Relaxed structures from a DFT study of interstitial C near the interface of SiO2 on 4H-SiC(1-100)

They can include metastable forms and reference structures, such as a clean host or a free molecule. Learned potentials proposed many of the starting structures, and made any amorphous part.

A periodic cell (C161H8O138Si224, charge -2), relaxed in HSE06:
531
Lattice="12.3112 10.0772 0 -12.3112 10.0772 0 -0.1149 0.7693 25.09" pbc="T T T"
Si -4.682 5.17 0.201
Si 4.532 5.276 0.189
C -4.54 7.074 0.214
C 7.771 7.07 0.215
C -7.695 7.194 0.167
C 4.615 7.19 0.169
H -9.267 10.028 0.19
H 3.046 10.024 0.184
Si -4.682 15.243 0.199
Si 4.533 15.358 0.184
Si 1.485 5.296 0.338
C 1.498 7.186 0.255
Si 1.485 15.371 0.329
C 1.499 17.261 0.253
Si -1.556 5.144 0.37
C -1.562 7.037 0.379
Si -1.557 15.221 0.371
C -1.561 17.112 0.381
Si 3.033 2.783 1.14
C -3.154 4.54 1.139
Si -9.246 7.761 1.146
Si -6.137 7.771 1.071
Si 3.066 7.76 1.146
Si 6.174 7.767 1.07
Si 6.104 12.767 1.147
Si 3.035 12.862 1.125
C -3.154 14.616 1.14
C -6.231 14.652 1.062
C 6.079 14.653 1.06
Si -0.008 2.647 1.175
Si -3.118 2.694 1.24
C -0.005 4.534 1.189
C 3.041 4.677 1.198
Si -3.089 7.755 1.216
Si -0.025 7.759 1.198
Si 9.222 7.753 1.216
C -9.259 9.629 1.213
C -0.069 9.638 1.209
C 3.053 9.628 1.208
C 9.201 9.65 1.197
C -6.135 9.654 1.178
C -3.111 9.651 1.198
C 6.177 9.652 1.173
Si -0.009 12.725 1.171
Si -6.208 12.767 1.155
Si -3.12 12.771 1.242
C -0.004 14.612 1.186
C 3.042 14.755 1.192
Si -0.023 17.835 1.199
C -0.068 19.713 1.211
C 1.536 2.084 2.041
Si -7.711 10.278 2.039
Si 4.601 10.278 2.033
C -7.754 12.177 2.013
C 1.54 12.162 2.031
C 4.557 12.177 2.005
C -1.561 2.078 2.081
Si -10.803 10.269 2.059
Si -4.639 10.265 2.107
Si -1.58 10.262 2.111
Si 1.509 10.269 2.052
Si 7.673 10.264 2.103
Si 10.732 10.26 2.112
C -4.671 12.161 2.077
C -1.56 12.156 2.078
C 7.639 12.16 2.071
Si -6.195 5.215 2.884
Si -3.125 5.209 2.927
Si 6.117 5.213 2.887
C -6.155 7.114 2.863
C 3.062 7.134 2.927
C 6.157 7.112 2.862
Si -3.124 15.285 2.929
C 3.062 17.213 2.928
Si -0.022 5.197 2.962
Si 3.053 5.247 2.963
C -3.097 7.104 2.959
C -0.019 7.098 2.951
Si -0.021 15.276 2.961
Si 3.052 15.326 2.958
C -3.095 17.181 2.96
C -0.017 17.175 2.953
Si -1.562 2.699 3.844
Si 1.52 2.702 3.826
C -4.663 4.591 3.804
C -1.578 4.586 3.821
C 1.518 4.592 3.847
C 4.593 4.596 3.812
Si -4.641 7.733 3.824
Si -1.556 7.728 3.848
Si 1.52 7.742 3.833
Si 4.612 7.747 3.792
Si 7.671 7.73 3.823
Si -7.701 7.75 3.795
C -10.803 9.631 3.831
C -7.709 9.638 3.813
C 1.509 9.631 3.823
C 4.603 9.637 3.807
Si -7.734 12.782 3.808
Si -4.653 12.779 3.839
Si -1.561 12.777 3.84
Si 1.523 12.781 3.816
Si 4.577 12.784 3.799
Si 7.656 12.78 3.831
C -4.66 14.667 3.807
C -1.576 14.665 3.821
C 1.519 14.671 3.846
C 4.591 14.675 3.808
Si -1.555 17.805 3.85
Si 1.521 17.821 3.837
C -4.636 9.62 3.855
C -1.567 9.617 3.86
C 7.675 9.618 3.852
C 10.744 9.617 3.862
Si -0.022 0.18 4.735
C -0.022 2.076 4.712
Si -9.257 10.258 4.712
Si -6.181 10.261 4.72
Si -3.1 10.255 4.742
Si -0.022 10.257 4.726
Si 3.055 10.257 4.701
Si 6.13 10.259 4.712
Si 9.209 10.253 4.74
C -9.262 12.153 4.7
C -6.194 12.154 4.691
C -3.101 12.152 4.711
C -0.016 12.155 4.699
C 3.052 12.153 4.694
C 6.116 12.153 4.685
C 9.201 12.151 4.707
Si -4.649 5.223 5.59
Si -1.569 5.218 5.603
Si 1.511 5.218 5.624
Si 4.595 5.219 5.593
C -7.709 7.12 5.576
C -4.64 7.114 5.593
C -1.56 7.108 5.611
C 1.517 7.113 5.606
C 4.604 7.117 5.571
C 7.674 7.11 5.591
Si -4.646 15.295 5.596
Si -1.569 15.297 5.605
Si 1.511 15.301 5.624
Si 4.593 15.302 5.588
C -1.557 17.188 5.615
C 1.518 17.194 5.612
Si -0.028 2.697 6.492
C -3.106 4.588 6.476
C -0.039 4.587 6.495
C 3.057 4.589 6.492
Si -6.174 7.744 6.481
Si -3.098 7.738 6.496
Si -0.025 7.733 6.505
Si 3.064 7.733 6.483
Si 6.138 7.736 6.476
C -9.26 9.626 6.483
C -6.176 9.629 6.483
C -3.091 9.625 6.502
C -0.021 9.621 6.49
C 3.052 9.623 6.472
C 6.135 9.624 6.475
C 9.216 9.623 6.5
Si -9.265 12.774 6.477
Si -6.185 12.773 6.466
Si -3.092 12.775 6.488
Si -0.023 12.778 6.473
Si 3.048 12.778 6.468
Si 6.126 12.776 6.455
Si 9.207 12.776 6.48
C -6.184 14.662 6.466
C -3.1 14.665 6.483
C -0.037 14.669 6.498
C 3.057 14.669 6.493
C 6.123 14.664 6.461
Si -3.099 17.812 6.496
Si -0.024 17.815 6.514
Si 3.063 17.817 6.492
C -0.023 19.702 6.502
Si 4.592 10.252 7.35
C 1.506 12.149 7.345
C 4.592 12.148 7.315
C 7.662 12.149 7.337
C -7.724 12.151 7.322
C -4.637 12.151 7.331
C -1.572 2.078 7.364
C 1.507 2.074 7.361
Si -10.797 10.259 7.391
Si -7.719 10.259 7.367
Si -4.633 10.259 7.377
Si -1.55 10.258 7.394
Si 1.513 10.253 7.372
Si 7.675 10.255 7.367
Si 10.753 10.257 7.398
C -1.54 12.157 7.365
C -6.166 7.112 8.243
C 6.147 7.106 8.237
Si -6.181 15.288 8.243
Si 6.124 15.3 8.233
Si -3.1 5.222 8.261
Si -0.044 5.21 8.285
Si 3.057 5.209 8.286
C -3.096 7.113 8.264
C -0.033 7.104 8.279
C 3.065 7.107 8.258
Si -3.099 15.294 8.272
Si -0.049 15.3 8.291
Si 3.056 15.298 8.284
C -3.097 17.188 8.264
C -0.031 17.191 8.291
C 3.065 17.191 8.271
C -4.655 4.586 9.084
C 1.493 4.575 9.144
Si -7.687 7.738 9.149
Si 1.518 7.726 9.145
Si 4.623 7.717 9.137
Si 7.676 7.735 9.147
C -7.713 9.618 9.123
C -4.621 9.625 9.139
C 1.509 9.616 9.143
C 4.598 9.605 9.108
C 7.681 9.622 9.131
Si -7.725 12.774 9.094
Si -4.627 12.768 9.108
Si 1.494 12.765 9.118
Si 4.595 12.776 9.069
Si 7.662 12.776 9.107
C -4.645 14.664 9.103
C 1.493 14.657 9.144
Si -1.571 2.7 9.15
Si 1.501 2.679 9.151
C -1.587 4.593 9.196
C 4.612 4.589 9.155
Si -4.631 7.745 9.152
Si -1.572 7.733 9.185
C -10.802 9.629 9.165
C -1.542 9.62 9.162
C 10.758 9.623 9.168
Si -1.538 12.779 9.156
C -1.579 14.674 9.215
C 4.61 14.664 9.158
Si -1.579 17.813 9.189
Si 1.519 17.824 9.164
C -6.19 12.146 9.906
C -3.066 12.143 9.945
C 3.06 12.113 9.895
C 6.108 12.14 9.937
C -0.057 2.09 10.031
Si 3.064 10.214 9.998
Si -9.244 10.251 10.038
Si -6.172 10.268 9.998
Si -3.081 10.27 10.04
Si 6.131 10.258 9.975
Si 9.219 10.259 10.036
C -9.243 12.141 9.962
C 9.185 12.141 9.99
Si -0.017 10.251 10.076
C 0.001 12.158 10.085
Si -0.023 20.35 10.091
Si -4.658 5.226 10.833
Si 1.491 5.206 10.919
C -7.644 7.103 10.925
C -4.624 7.118 10.925
C 1.525 7.105 10.909
C 4.662 7.1 10.913
C 7.675 7.124 10.922
Si -4.666 15.292 10.869
Si 1.481 15.308 10.913
C 1.522 17.197 10.936
Si -1.579 5.228 11.016
Si 4.65 5.192 10.973
C -1.586 7.12 10.985
Si -1.616 15.305 11.045
Si 4.65 15.293 10.972
C -1.606 17.203 10.99
Si 3.037 12.767 11.591
C 3.042 4.574 11.732
C -6.166 9.655 11.749
C 6.136 9.677 11.732
Si -6.132 12.716 11.678
Si -3.123 12.702 11.742
Si 6.069 12.741 11.693
C 3.035 14.653 11.728
C -3.191 4.545 11.764
Si -0.013 7.724 11.803
Si 3.107 7.677 11.758
Si -6.129 7.804 11.82
Si 6.164 7.802 11.802
C -9.219 9.57 11.805
C 3.077 9.555 11.778
C -3.059 9.654 11.814
C 9.217 9.673 11.825
Si -9.301 12.747 11.755
Si 9.207 12.742 11.761
C -6.107 14.62 11.845
C -3.21 14.589 11.813
C 6.21 14.613 11.839
Si -0.036 17.833 11.808
Si 3.119 17.785 11.779
Si 0.008 2.689 11.864
C -0.04 4.608 11.917
Si -3.121 7.801 11.861
C -0.007 9.596 11.872
Si -0.014 12.809 11.903
C -0.043 14.707 11.919
Si -3.147 17.876 11.859
C -0.028 19.68 11.881
C -4.633 12.117 12.443
C 1.536 1.982 12.505
C -7.718 12.165 12.549
Si 4.594 10.269 12.626
Si 7.65 10.312 12.65
Si -4.635 10.371 12.617
C 1.619 12.117 12.626
C 4.515 12.159 12.57
C 7.601 12.18 12.611
C -1.588 2.062 12.651
Si 1.571 10.212 12.668
Si -10.74 10.278 12.67
Si -7.69 10.285 12.652
C -1.567 12.135 12.662
Si -1.549 10.271 12.763
Si 10.763 10.28 12.775
O -3.611 4.915 13.123
O 3.252 6.92 13.213
O -3.651 14.799 13.197
O 3.289 16.986 13.222
O -0.011 7.043 13.292
O -0.085 17.157 13.305
Si 3.024 5.309 13.416
O -5.915 7.48 13.444
O 6.337 7.547 13.431
Si 2.986 15.402 13.43
O -3.331 7.539 13.49
Si 7.158 14.506 13.498
O -3.378 17.579 13.481
Si 0.116 5.438 13.623
Si -5.25 14.472 13.58
Si 0.081 15.565 13.601
H -1.634 2.477 13.663
H -1.678 12.534 13.679
O 2.121 12.592 13.91
O 7.314 12.894 13.851
H 4.637 9.827 14.034
O -4.679 9.718 14.136
H -7.651 9.826 14.056
Si 3.759 12.846 14.098
Si -7.554 13.025 14.139
O 4.146 4.491 14.24
O 1.615 5.178 14.192
O -10.588 9.659 14.184
O 1.724 9.741 14.213
O 7.62 9.697 14.158
O 1.563 15.311 14.178
Si -4.644 8.108 14.296
Si 7.63 8.063 14.314
O -1.49 9.825 14.349
O 3.998 14.468 14.304
O 10.809 9.859 14.37
O -5.971 13.227 14.406
C 0.665 2.758 14.552
O -5.672 5.092 14.843
O -0.922 15.154 14.799
O -5.476 15.508 14.838
O -0.907 5.182 14.861
O 1.239 2.208 15.362
O -8.244 12.259 15.375
O 4.176 12.167 15.481
Si 1.752 19.087 15.642
O 2.785 7.785 15.74
Si 1.745 9.03 15.655
O 2.766 17.811 15.751
O -4.658 7.841 15.902
O 7.652 7.865 15.925
Si -1.14 9.427 15.876
Si -1.134 19.549 15.902
O 0.225 8.548 15.958
O 0.221 18.657 15.987
Si -6.184 15.337 16.295
Si -0.992 4.743 16.408
O -7.242 6.422 16.431
O 5.098 6.513 16.422
Si -1.009 14.77 16.361
Si 6.095 15.246 16.355
O -1.346 3.169 16.549
O -1.326 13.188 16.47
O -2.362 8.696 16.614
O 9.953 8.729 16.626
O -10.022 10.09 16.74
Si -8.324 7.547 16.805
Si 3.989 7.587 16.814
O 2.249 10.126 16.754
O -0.818 10.713 16.786
O 11.479 10.76 16.82
Si -8.184 12.982 16.823
O -6.931 13.989 16.824
Si 4.164 12.945 16.898
O -7.671 9.042 17.038
O 5.455 13.886 16.952
O 2.87 3.86 17.132
O -2.205 5.52 17.125
O 4.605 9.092 17.09
O 2.919 13.963 17.069
O -2.234 15.539 17.059
O 0.419 4.968 17.206
O -4.906 5.272 17.249
Si -3.825 8.376 17.216
Si 8.499 8.387 17.23
O 0.405 15.022 17.155
O -4.955 15.337 17.319
Si -0.686 2.081 17.543
Si -0.634 12.123 17.464
Si -8.69 10.184 17.657
Si 3.556 10.192 17.717
O 0.914 12.52 17.702
O -8.112 11.69 17.817
Si 1.506 14.022 17.824
Si 1.485 3.962 17.918
O 4.129 11.695 17.934
O 0.825 2.485 17.957
Si -3.548 5.567 18.016
O -4.535 9.669 17.958
O 7.767 9.664 17.977
Si -3.551 15.63 17.996
O 3.27 7.15 18.207
O 3.289 17.223 18.218
O -3.697 7.175 18.336
O -3.653 17.24 18.321
O -1.278 12.223 18.936
O -1.427 2.129 18.974
O -3.465 4.403 19.167
O 3.172 9.63 19.192
O -9.046 9.658 19.155
O -3.425 14.474 19.152
O 1.824 4.425 19.428
O 1.805 14.414 19.363
Si -8.958 8.082 19.536
Si 3.324 8.05 19.548
Si -4.304 10.232 19.492
Si 7.997 10.227 19.51
O -2.738 9.819 19.649
O 9.56 9.801 19.66
O -4.432 11.893 19.776
O 7.867 11.888 19.801
O -7.504 7.807 20.175
O 4.792 7.808 20.169
Si -3.765 13.358 20.305
Si 8.525 13.359 20.327
O -0.622 8.201 20.371
O 2.077 17.793 20.433
O -0.619 18.29 20.374
O 2.067 7.637 20.451
O 6.987 9.341 20.48
O -5.311 9.351 20.469
Si -1.043 12.272 20.534
Si -1.091 2.202 20.555
Si -1.652 9.409 20.765
Si -1.658 19.488 20.773
Si 1.181 4.377 20.901
Si 1.207 14.448 20.861
O 0.15 3.134 20.991
O 0.178 13.21 21.013
O 0.429 15.867 21.031
O -2.452 2.847 21.144
O 0.374 5.777 21.104
Si 0.607 7.38 21.08
Si -6.206 8.105 21.076
Si 6.093 8.09 21.075
O -0.796 10.759 21.068
O 11.491 10.768 21.085
O -2.42 12.903 21.091
Si 0.628 17.477 21.059
O 6.92 6.7 21.25
O -5.382 6.715 21.255
O -4.544 14.283 21.43
O 7.735 14.289 21.439
O 2.427 14.245 21.945
O 2.399 4.141 21.977
O -2.636 8.987 21.968
O 9.673 8.988 21.977
Si -4.53 5.672 22.171
Si -4.525 15.743 22.165
O -3.084 6.437 22.362
O -3.084 16.515 22.357
O -6.813 8.379 22.543
O 5.488 8.355 22.544
O 0.635 7.93 22.585
O 0.648 17.987 22.579
Si -2.938 7.897 23.085
O -9.367 8.985 23.143
O 2.943 8.985 23.144
Si -2.938 17.971 23.088
Si 2.732 4.512 23.515
Si 2.739 14.598 23.496
Si -7.83 8.944 23.636
Si 4.48 8.936 23.636
O -5.007 5.488 23.723
Si 1.414 8.806 23.669
O -11.542 10.306 23.706
O 0.774 10.315 23.71
O -5.001 15.559 23.719
Si 1.415 18.876 23.665
O 4.085 5.419 23.77
O -7.343 10.508 23.766
O 4.976 10.498 23.759
O 4.088 15.507 23.762
O 1.455 5.43 23.93
O -4.305 8.242 23.932
O 8.006 8.239 23.934
O -1.815 10.947 23.917
O 10.499 10.944 23.92
O -4.66 10.978 23.884
O 7.655 10.977 23.883
O 1.455 15.504 23.918
H -1.619 5.502 24.048
H -1.622 15.578 24.048
O -1.662 8.113 24.065
O -1.66 18.185 24.065
Si -0.324 1.037 24.589
O 2.855 3.265 24.584
Si -0.327 11.117 24.588
Si -6.132 11.199 24.58
Si 6.181 11.195 24.575
Si -3.237 11.283 24.626
Si 9.076 11.283 24.626
O 2.861 13.35 24.566
O -0.088 2.653 24.784
O -0.091 12.733 24.781
O -6.344 12.805 24.764
O 5.967 12.802 24.759
O -3.226 12.903 24.83
O 9.088 12.903 24.83
